| Formula | Space group | System | Method | Remark | E_vac − E_CBM [eV] | expt. |
|---|---|---|---|---|---|---|
| monoclinic InSb3Te6 | Cm | freestanding sheet, 1 monolayer | PBE+D3(BJ) | doubtful | 4.62 | - |
| rhombohedral BiSbTe3 | R3m | freestanding sheet, 1 monolayer | LDA+SOC | - | 4.94 | - |
| tetragonal LiAgCl2 | P4/mmm | (110) surface plane, thickness t = 8.0 Å | HSE06@PBE | - | 3.13 | - |
| zincblende InN | - | (110) surface plane, thickness t = 16.1 Å | PBE+rVV10L | - | 4.92 | InN (P63mc): electron affinity 5.7 eV |
| rhombohedral Al2NP | R3m | (11-20) surface plane, thickness t = 3.4 Å | HSE06 | - | 2.89 | - |
| Zn2SeTe | P3m1 | (11-20) surface, 4.2 Å film | r2SCAN | - | 2.84 | - |
| trigonal BeZn3S3Se | P3m1 | (11-20) surface plane, thickness t = 5.6 Å | PBEsol | - | 3.50 | - |
| InAlN2 | P3m1 | (11-20) surface, 9.8 Å film | PBEsol+D3 | - | 4.20 | - |
| rhombohedral PbSnSSe | R3m | (11-20) surface plane, thickness t = 6.4 Å | PBE | - | 3.91 | - |
| rhombohedral LaAgO2 | R-3m | (11-20) surface plane, thickness t = 3.8 Å | PBE+D3(BJ) | - | 1.85 | - |
| orthorhombic RbYCdAs2 | Cmc21 | (010) surface plane, thickness t = 15.0 Å | PBEsol | - | 3.11 | - |
| chalcopyrite CuInSe2 | - | (110) surface plane, thickness t = 8.1 Å | PBEsol | - | 4.39 | CuInSe2 (chalcopyrite, I-42d): electron affinity 4.6 eV (300 K) |